crystal	case	functional	remark	defect level E(+1/0) − E$_{v}$, hydrostatic strain with ΔV/V₀ = -1.5% [eV]	thermodynamic transition level ε(+1/0) relative to the valence band maximum under -2% biaxial strain in the (001) plane [eV]	(+1/0) charge transition level above the VBM at -1% strain under uniaxial stress along [100] [eV]	(+1/0) charge transition level above the VBM at +1% strain under uniaxial stress along [100] [eV]
m-hafnium oxide	C$_{\mathrm{O}}$–Mg$_{\mathrm{Hf}}$ pair, most stable geometry for each charge state	HSE06	the supercell may bias an open shell's anisotropy; its two charges lie on unlike sites or axes; not checked against measurements	3.600	3.636	3.559	3.526